DFT results

Zn₄Si₃GeAs₈ in C2
functional: r2SCAN meta-GGA
mean distance from Ge to its 4 nearest neighbours: 2.499 Å
mean distance from Si to its 4 nearest neighbours: 2.391 Å

Ag4SiGeTe6 in Cm
functional: r2SCAN meta-GGA
mean distance from Ge to its 4 nearest neighbours: 2.678 Å
mean distance from Si to its 4 nearest neighbours: 2.571 Å

GeSiO₄ in Pc
functional: r2SCAN meta-GGA
mean distance from Ge to its 4 nearest neighbours: 1.743 Å

MnNi4Si5Ge in Cm
functional: r2SCAN meta-GGA
mean distance from Ge to its 4 nearest neighbours: 2.400 Å
mean distance from Si to its 4 nearest neighbours: 2.301 Å

SnGe₃Se₈ in C2
functional: HSE06 hybrid DFT
mean distance from Ge to its 4 nearest neighbours: 2.368 Å

Sn5GeSe12 in C2
functional: GGA-PBEsol
mean distance from Ge to its 4 nearest neighbours: 2.381 Å
mean distance from Sn to its 4 nearest neighbours: 2.548 Å

GeSSe in P2₁/c
functional: HSE06+D3
mean distance from Ge to its 4 nearest neighbours: 2.291 Å

SiGe₃S₈ in P1
functional: r2SCAN+D3(BJ)
mean distance from Ge to its 4 nearest neighbours: 2.225 Å

Si3Ge2C in Cmc21
functional: r2SCAN meta-GGA
mean distance from Ge to its 4 nearest neighbours: 2.388 Å

PbGeSi₇C in Pm
functional: r2SCAN meta-GGA
mean distance from Ge to its 4 nearest neighbours: 2.304 Å
mean distance from Pb to its 4 nearest neighbours: 2.534 Å

Pb3GeSi4C4Sn4 in C2
functional: r2SCAN meta-GGA
mean distance from Ge to its 4 nearest neighbours: 2.605 Å
mean distance from Pb to its 4 nearest neighbours: 2.749 Å

Sn₃Si₂GeN₈ in Cm
functional: HSE06 hybrid DFT
mean distance from Ge to its 4 nearest neighbours: 1.990 Å
mean distance from Si to its 4 nearest neighbours: 1.886 Å

Li2PbGeS2Se2 in P2
functional: GGA-PBEsol
mean distance from Ge to its 4 nearest neighbours: 2.297 Å

Sr₂GeO₄ in P2₁/c
functional: HSE06 hybrid DFT
mean distance from Ge to its 4 nearest neighbours: 1.756 Å

Sr₈SiGe₃O₁₆ in P1
functional: HSE06 hybrid DFT
mean distance from Ge to its 4 nearest neighbours: 1.753 Å

Cu4SiGeTe6 in Cm
functional: r2SCAN meta-GGA
mean distance from Ge to its 4 nearest neighbours: 2.671 Å
mean distance from Si to its 4 nearest neighbours: 2.577 Å